Within r2SCAN+rVV10, C10H11NO4S (P-1, #2) is found to have an electron mass (at 20° from [110]) of 6.8 m_e, an electron mass (at 13° from [1−10]) of 24 m_e and an electron mass (at 14° from the normal to the ab plane) of 42 m_e. Within DFT-r2SCAN, Sr2NdCu2NbO8 (I4/mcm, #140) is found to have an electron mass (in the ab plane) of 0.73 m_e and an electron mass (along c) of 7.4 m_e. Tl2ZnPdF6 (P4/mmm, #123) was studied in DFT-r2SCAN, where its electron mass (in the ab plane) equals 9.4 m_e. Within DFT-r2SCAN, ordered ZnSn0.5Ge0.5N2 (I-4, #82) is found to have an electron mass (in the ab plane) of 0.14 m_e and an electron mass (along c) of 0.14 m_e. Cs3NaAg2F9 (P-3m1, #164) was studied in DFT-r2SCAN, where its electron mass (in the ab plane) equals 2.3 m_e and its electron mass (along c) equals 29 m_e. C11H13N3O8 (P-1, #2) was studied in r2SCAN+rVV10, where its electron mass (at 25° from a) equals 7.3 m_e and its electron mass (at 6° from [111]) equals 11 m_e. Within r2SCAN+rVV10, Cs2AgBr3Cl (Amm2, #38) is found to have an electron mass (along c) of 3.7 m_e and an electron mass (along b) of 7.2 m_e. Ag2MgSiS4 (I-4, #82) was studied in DFT-r2SCAN, where its electron mass (in the ab plane) equals 0.26 m_e and its electron mass (along c) equals 0.28 m_e. Within r2SCAN+rVV10, C11H10O2 (P-1) is found to have an electron mass (at 14° from the normal to the ac plane) of 6.4 m_e, an electron mass (at 5° from a) of 22 m_e and an electron mass (normal to the ab plane) of 27 m_e. C17H17ClIN3O (Cc, #9) was studied in r2SCAN+rVV10, where its electron mass (at 4° from c) equals 27 m_e. Within r2SCAN+U+rVV10, Na2V3Br8 (R-3m) is found to have an electron mass (in the ab plane) of 2.2 m_e and an electron mass (along c) of 2.7 m_e. Within DFT-r2SCAN, Sr2(SeO4)F2 (C2/c, #15) is found to have an electron mass (at 4° from c) of 0.61 m_e, an electron mass (along b) of 0.68 m_e and an electron mass (at 4° from the normal to the bc plane) of 0.72 m_e. Within r2SCAN+rVV10, SrSn2Te3 (P-3m1, #164) is found to have an electron mass (in the ab plane) of 0.19 m_e and an electron mass (along c) of 0.93 m_e. ThPaSi2O8 (I-4m2, #119) was studied in DFT-r2SCAN, where its electron mass (along c) equals 9.5 m_e. Within DFT-r2SCAN, BaPd(NO2)4·H2O (P2_1/c, #14) is found to have an electron mass (along b) of 5.6 m_e, an electron mass (at 7° from a) of 12 m_e and an electron mass (at 7° from the normal to the ab plane) of 16 m_e. Within r2SCAN+rVV10, Sr3GaSb3 (P2_1/c, #14) is found to have an electron mass (at 7° from c) of 0.46 m_e, an electron mass (along b) of 0.77 m_e and an electron mass (at 7° from the normal to the bc plane) of 0.82 m_e. RbAg2SbS4 (I-42m, #121) was studied in r2SCAN+rVV10, where its electron mass (in the ab plane) equals 0.25 m_e and its electron mass (along c) equals 0.32 m_e. Within r2SCAN+rVV10, ReSe2Cl12 (Fdd2, #43) is found to have an electron mass (along a) of 8.9 m_e and an electron mass (along b) of 9.3 m_e. Within r2SCAN+rVV10, C6H8Cu2Mo3N6O10 (P-1, #2) is found to have an electron mass (at 5° from [011]) of 29 m_e. KZrSnF7 (Pmna) was studied in DFT-r2SCAN, where its electron mass (along b) equals 4.5 m_e. SrCaAsI (R3m) was studied in r2SCAN+rVV10, where its electron mass (in the ab plane) equals 0.43 m_e and its electron mass (along c) equals 0.45 m_e. BaTa2O6 (barium metatantalate) (C2/m, #12) was studied in DFT-r2SCAN, where its electron mass (along b) equals 0.59 m_e, its electron mass (at 2° from the normal to the bc plane) equals 1.7 m_e and its electron mass (at 2° from c) equals 7.0 m_e. Within r2SCAN+rVV10, BaGa2Se4 (Cccm, #66) is found to have an electron mass (along a) of 0.35 m_e, an electron mass (along c) of 0.38 m_e and an electron mass (along b) of 0.41 m_e. Within r2SCAN+U, Ac2MnIrO8 (P-1, #2) is found to have an electron mass (at 8° from b) of 1.4 m_e, an electron mass (at 11° from [10−1]) of 4.0 m_e and an electron mass (at 17° from [101]) of 28 m_e.